First-principles data

| Formula | Space group | Case | Theory | Remark | ΔEf [eV] |
|---|---|---|---|---|---|
| MnCO3 | P2/c | neutral Mn vacancy, 40-atom cell, from the pure elements | HSE06 | not the ground state; doubtful: it includes the strain energy of another functional's geometry | 5.96 |
| AgMo₇ | P4/mmm, #123 | neutral interstitial carbon, 32-atom cell, Mo-rich growth conditions | SG4 | doubtful: it includes the strain energy of another functional's geometry | 0.61 |
| CaMnSb₂ | P4/nmm, #129 | neutral antimony vacancy (8-fold site), 32-atom supercell, elemental reference states | PBEsol | not the ground state; doubtful: it relaxed to a cell whose proportions differ from the given one's by over 8% | 1.03 |
| Co₂Hf₂In₅Zr₂ | P2/m, #10 | neutral zirconium self-interstitial, 33-atom supercell, elemental reference states | r2SCAN+rVV10 | doubtful: it includes the strain energy of another functional's geometry | 2.62 |
| Rh3CuAl2 | P4/mmm | neutral Cu-on-Rh antisite (8-fold site), 24-atom cell, from the pure elements | PBEsol | - | 0.44 |
| Ga₄NP₂Sb | Pmm2, #25 | neutral gallium vacancy (next to 2 N), 32-atom supercell, elemental reference states | r2SCAN+SOC | doubtful: it includes the strain energy of another functional's geometry | 0.18 |
| V2CoNiSi2 | R-3m | neutral Si-on-Ni antisite, 24-atom cell, from the pure elements | r2SCAN | - | 0.08 |
| Al₅As₃InP₃ | P3m1, #156 | neutral phosphorus antisite on the arsenic site (site 1 of 3), 36-atom supercell, elemental reference states | optB86b-vdW | doubtful: it includes the strain energy of another functional's geometry | -0.33 |
| C₂SiTa | R3m, #160 | neutral carbon vacancy (site 3 of 8), 48-atom supercell, elemental reference states | SOGGA | doubtful: it includes the strain energy of another functional's geometry | 2.09 |
| C₆CrTa₃Ti₂ | C2/m, #12 | neutral chromium antisite on the tantalum site (site 1 of 2), 24-atom supercell, elemental reference states | HSE06 | doubtful: it includes the strain energy of another functional's geometry | 1.96 |
| Ta3V4Sn | P4/mmm | neutral Sn-on-V antisite, 32-atom cell, from the pure elements | r2SCAN | - | 1.08 |
| CaBi | P4/mmm | neutral Bi vacancy, 32-atom cell, Bi-rich | r2SCAN+D3(BJ)-ATM+SOC | doubtful: it includes the strain energy of another functional's geometry | 1.05 |